Formula, Space group, System, Functional, Remark, log₁₀ cv for 50% H trapping at 100 °C (cv in vacancies per host atom), log₁₀ cv for 50% H trapping at 400 °C (cv in vacancies per host atom), log₁₀ cv for 50% H trapping at 800 °C (cv in vacancies per host atom)
divanadium nitride, No. 162, "one H atom captured by the N monovacancy, the lowest of the inequivalent N sites", r2SCAN+rVV10 on rescaled r2SCAN geometries, not checked against measurements, -9.0, -5.2, -3.4